Simulation summary

Compound, Space group, Case, Functional, Remark, Result
Mn6YGe6, P6/mmm, "(10-11) surface plane, 11.6 Å film", PBEsol, -, N(E) within ~0.2 eV of E_F 0.574 states/eV per atom; spin polarization near the Fermi level 4.89 %; maximum atom-resolved spin moment 2.974 μ_B
Sn2Zn3MgO8, Imm2, "neutral V_Zn (6-fold site), 28-atom cell", r2SCAN+D3(BJ), -, maximum atom-resolved spin moment 0.329 μ_B
NiIr2ScB, P4/mmm, "neutral Ni_Sc, 30-atom cell, from the pure elements", PET-OMat-S (machine-learned potential), -, energy of formation 4.21 eV
inverse Heusler GaCoMn2, -, "Mo_Mn (next to 4 Co and 4 Mn), 1 in 16", PBEsol, doubtful, substitution energy 0.38 eV
rhombohedral graphite (carbon), -, "S_C, 1 in 64", r2SCAN, doubtful: it includes the strain energy of another functional's geometry, substitution energy 4.01 eV
CuAu, Pmma, "neutral Au_Cu, 32-atom cell, Cu-rich", HSE06, doubtful: it includes the strain energy of another functional's geometry, energy of formation 0.62 eV
Cd2As3I, C2/c, "Se_I, 16.7% Se", r2SCAN, -, unit cell dimension a 8.487 Å; lattice parameter b 9.680 Å; cell parameter along the c axis 7.995 Å; volumetric strain based on volume per atom -1.626 %
Ga3BNP3, Amm2, "neutral Ga_B, 48-atom cell, from the pure elements", PBEsol, -, energy of formation 0.05 eV
NiCo3Mn4, I4/mmm, "(100) surface plane, 6.0 Å film", HSE06, -, work function φ 4.05 eV
Nb3Ru4Al, P4/mmm, -, PET-MAD-S 1.6 (machine-learned potential), -, Hill shear modulus 72.84 GPa; Young's modulus E in the Hill approximation 193.6 GPa; elastic tensor component C11 284.5 GPa; elastic tensor component C12 144.1 GPa; elastic tensor component C13 136.0 GPa; elastic tensor component C33 292.3 GPa
ScFe2CP, Cmcm, "Mn substituting for Sc, 1 in 6", r2SCAN, "doubtful: the cells may be in different spin or electronic states, so their differences needn't come from the stated change", substitution energy 2.79 eV
Pd2Ti, I4/mmm, "(001) surface plane, 12.9 Å film", HISS, -, N(E) within ~0.2 eV of E_F 0.634 states/eV per atom